Computed values

| crystal | space group | system | method | remark | result |
|---|---|---|---|---|---|
| Ni₃Sn₄ | C2/m, No. 12 | Ni₃Sn₄-type, b < c < a setting, monoclinic angle β = 105°, [100] uniaxial tension under relaxed lateral and shear stresses | DFT-r2SCAN | - | minimum acoustic wave modulus ρv_min² (12.5% strain in tension) 6.8 GPa |
| CoSi₂ (cobalt disilicide) | Fm3̄m, No. 225 | C1 fluorite lattice, fully relaxed shear along [11̄0] on the (111) plane | DFT-r2SCAN | past the first instability in r2SCAN | stiffness of the softest long-wavelength acoustic mode at a shear strain of 14% 21.4 GPa; stiffness of the softest long-wavelength acoustic mode at a shear strain of 21% 43.0 GPa; stiffness of the softest long-wavelength acoustic mode at a shear strain of 35% 19.3 GPa |
| TaAl₃ (tantalum trialuminide) | I4/mmm, No. 139 | D0₂₂ structure, (001)[010] shear at a constant hydrostatic pressure of 8 GPa, other stresses relaxed, stress and strain measured from the pressurized state | DFT-r2SCAN | - | stiffness of the softest long-wavelength acoustic mode at a shear strain of 14% 53.3 GPa; stiffness of the softest long-wavelength acoustic mode at a shear strain of 21% 22.8 GPa |
| TaSi₂ (tantalum disilicide) | P6₂22, No. 180 | C40, [1̄21̄0](0001) shear, all other σ_ij = 0 | DFT-r2SCAN | - | stiffness of the softest long-wavelength acoustic mode at a shear strain of 20% 19.6 GPa |
| SiO₂ (silicon dioxide) | P4₁2₁2, No. 92 | low cristobalite, (011)[100] shear, all other stress components relaxed | DFT-r2SCAN | past the first instability in r2SCAN | stiffness of the softest long-wavelength acoustic mode at a shear strain of 49% -6.8 GPa |
| Al₃Sc (scandium trialuminide) | Pm3̄m, No. 221 | L1₂ structure, superimposed hydrostatic pressure of 4 GPa, [111] tension, other stresses relaxed, stress and strain relative to the pressurized cell | DFT-r2SCAN | - | minimum acoustic wave modulus ρv_min² (10% strain in tension) 41.1 GPa; minimum acoustic wave modulus ρv_min² (15% strain in tension) 18.4 GPa |